1. Rh-Cd compound RhCd₂ (space group No. 123): the learned potential PET-MAD height above the crystal of the lowest other structure found, in a learned potential at its own relaxed structures 33 meV per atom